Computed values

- Cu2MgO4 (R-3m): r2SCAN+rVV10 formation enthalpy -1.17 eV/atom